Within HSE06, tetragonal AlNi$_{7}$ (space group I4/mmm, no. 139) is found to have a DOS within ~0.2 eV of E$_{F}$ of 0.245 states/eV per atom, an electron spin polarization in an energy window around E$_{F}$ of -8.30 % and a maximum atom-resolved spin moment of 1.006 μB.
Experimentally, Pb2MoO5 (C2/m) has a refractive index of 2.18 (single crystal, at 633 nm). Within r²SCAN+rVV10, tetragonal lead oxymolybdate (space group I4mm, no. 107) is found to have an onset energy of strong light absorption (abs. coeff. 10/μm) of 2.701 eV, an optical reflectance for 589 nm light of 19.09 %, an optical constant n at 589 nm of 2.552, an imaginary part of the refractive index at 589 nm of 0.000, an optical constant n at 193 nm of 2.176 and an imaginary part of the refractive index at 193 nm of 1.039.
Na3Li2RuO4 (space group C2) was studied in SevenNet-0 (machine-learned potential), where its formation energy per atom equals -1.3 eV/atom.
triclinic AgAlSe$_{3}$Zn (space group P1, no. 1) was studied in PET-OMAD-S (machine-learned potential), where its volume per atom equals 24 Å³/atom.
Within HISS+SOC, a (100)-oriented tetragonal AgMgRbTe$_{2}$ surface (space group I$\bar{4}$m2, no. 119) (thickness t = 13.4 Å) (remark: doubtful: the cells may differ in a second way, such as a distortion that only some of them made, so their differences needn't come from the stated change) is found to have a theoretical energy band gap of 2.4 eV.
A neutral Mg-on-Ru antisite in Mg2RuSn (space group P63/mmc) (32-atom cell) was studied in PBEsol (remark: doubtful: the average over energy may be far from the value at the Fermi level itself, and can even change the other way), where its DOS within ~0.4 eV of E$_{F}$ equals 0.532 states/eV per atom.
A neutral Ta vacancy (next to 8 Fe) in tetragonal CrFe$_{3}$Ta$_{4}$ (space group P4/mmm, no. 123) (32-site supercell, all Δμ = 0 relative to the elemental phases) was studied in SevenNet-0 (machine-learned potential), where its E$_{form}$ equals 3.1 eV.
a (110)-oriented tetragonal Al$_{2}$AsBi surface (space group I$\bar{4}$2d, no. 122) (thickness t = 10.6 Å) was studied in HSE06, where its specific surface energy equals 0.6 J/m2.
Re at the Al position in tetragonal Al$_{2}$Ru (space group I4/mmm, no. 139) (1 of 18 replaced) was studied in r2SCAN, where its substitution energy equals 2.3 eV.
Within optB88-vdW, Hf at the Ti position (site 1 of 2) in tetragonal ordered TiTa$_{0.5}$Nb$_{0.5}$C$_{2}$ (space group P4mm, no. 99) (1 of 8 replaced) is found to have a DOS within ~0.4 eV of E$_{F}$ of 0.291 states/eV per atom.
A film with its surfaces parallel to the (100) planes of AlInSrTe$_{4}$ (film thickness ~12 Å, plane indexed on the ordered lattice, S replacing the outermost Te atoms) was studied in optB88-vdW, where its theoretical smallest direct gap equals 1.442 eV.
orthorhombic AlTi$_{4}$ (space group Imma, no. 74) was studied in HSE06, where its DOS within ~0.2 eV of E$_{F}$ equals 0.627 states/eV per atom.
Ir at the W position in monoclinic tungsten diphosphide (1 of 12 replaced) was studied in r2SCAN, where its DOS within ~0.4 eV of E$_{F}$ equals 0.271 states/eV per atom.
Within HSE06, tetragonal Al$_{5}$CoPd$_{4}$ (space group P4/mmm, no. 123) is found to have a DOS within ~0.2 eV of E$_{F}$ of 0.262 states/eV per atom, an electron spin polarization in an energy window around E$_{F}$ of -10.91 % and a maximum atom-resolved spin moment of 1.469 μB.
monoclinic N$_{5}$Zr$_{6}$ (space group C2/m, no. 12) was studied in PBEsol, where its volume per atom equals 13 Å³/atom.
In the lab, undoped MgSiO3 (enstatite, Pbca) shows a band gap of 8.8 eV (300 K, normal-incidence specular reflectance). Pt at the Si position in ilmenite-type magnesium metasilicate (1 of 8 replaced) was studied in HSE06, where its theoretical width of the largest electronic gap close to E$_{F}$ equals 5.412 eV and its theoretical energy of the lowest unoccupied state relative to the highest occupied state equals 5.412 eV.
Within HSEsol, a neutral B vacancy (site 3 of 3) in orthorhombic B$_{4}$FeHf (space group Cmmm, no. 65) (supercell size: 24 atoms) is found to have a DOS within ~0.4 eV of E$_{F}$ of 0.188 states/eV per atom.
Within r²SCAN+SOC, a (100)-oriented tetragonal In$_{4}$SbTe$_{3}$ surface (space group I4/mmm, no. 139) (thickness t = 12.3 Å) (remark: doubtful: it includes the strain energy of another functional's geometry) is found to have a specific surface energy of 0.2 J/m2.
a (100)-oriented tetragonal Na$_{2}$O$_{4}$RbSb surface (space group I$\bar{4}$2m, no. 121) (thickness t = 14.9 Å) was studied in r2SCAN, where its EA equals 3.6 eV.
a (001)-oriented monoclinic AuNiY surface (space group P2$_{1}$/c, no. 14) (thickness t = 13.7 Å) was studied in rMS-RPBEl, where its work function equals 3.6 eV.
Within r²SCAN+D3(BJ)-ATM, Br at the S position (site 2 of 3) in monoclinic Nb$_{2}$PdS$_{6}$ (space group C2/m, no. 12) (1 of 18 replaced) is found to have a substitution energy of 0.2 eV.
Within LDA, a film with its surfaces parallel to the (100) planes of CuRh$_{2}$W (~8 Å slab cut parallel to {110} of the tetragonal parent structure, with Ag occupying the outermost Cu sites) is found to have a DOS within ~0.2 eV of E$_{F}$ of 1.010 states/eV per atom.
Co5Cu3Al2 (space group Pm) was studied in EAM (force field), where its B$_{0}$ equals 103 GPa.
Bi substituting for Hg in Mg3HgSe4 (space group Pmn21) (1 in 4) was studied in r²SCAN+D3(BJ)-ATM, where its net μ$_{spin}$ per cell equals 1 μB and its maximum atom-resolved spin moment equals 0.325 μB.